Compound, Space group, Theory, Remark, Result
monoclinic Pt4Rh3Ta2, C2/m, DFT-r2SCAN, "metallic, and in good metals electrons carry most of the heat", bulk over shear modulus 2.39; longitudinal sound speed 4.96 km/s; transverse sound speed 2.57 km/s; mean sound speed 2.88 km/s; Debye temperature 347 K; minimum lattice thermal conductivity 0.92 W/(m K)
cubic B12BaMg, Fm-3m, DFT-r2SCAN, -, field gradient Vzz (Ba) 0.00 ×10²¹ V/m²; field gradient Vzz (Mg) 0.00 ×10²¹ V/m²; field gradient Vzz (B) -1.15 ×10²¹ V/m²; field gradient's asymmetry (B) 0.10; quadrupole coupling size (B) 1.13 MHz; highest NQR line (B) 0.567 MHz
orthorhombic HfMgZn3, Cmcm, DFT-r2SCAN, -, nearest neighbours (Zn–Zn) 2.45 Å; nearest neighbours (Mg–Zn) 2.83 Å; nearest neighbours (Hf–Zn) 2.88 Å
orthorhombic AuFeNi2, Pmmm, DFT-r2SCAN, -, nearest neighbours (Fe–Ni) 2.46 Å; nearest neighbours (Ni–Au) 2.67 Å
tetragonal AuMg6Pd2, P4_2/mnm, DFT-r2SCAN, -, "electrons per atom (filled shells, Pd 4d) 9.7; band centre from the Fermi level (filled shells, Pd 4d) -3.11 eV; electrons per atom (filled shells, Au 5d) 9.8; band centre from the Fermi level (filled shells, Au 5d) -5.53 eV"
rhombohedral Mn2NRh, R3m, DFT-r2SCAN, -, interband ε2 (0.5 eV) 97; interband ε2 (0.75 eV) 82; interband ε2 (1 eV) 49; interband ε2 (1.25 eV) 34; interband ε2 (1.5 eV) 25; interband ε2 (2 eV) 18
hexagonal PtSrZn4, P-6m2, DFT-r2SCAN, -, states at the Fermi level per eV per atom of its element (Sr 4d) 0.91; states at the Fermi level per eV per atom of its element (Pt 5d) 0.34; states at the Fermi level per eV per atom of its element (Zn 3d) 0.011
tetragonal Bi5MnZr10, I422, DFT-r2SCAN, -, "electrons per atom (filled shells, Bi 6p) 3.6; band centre from the Fermi level (filled shells, Bi 6p) -3.64 eV"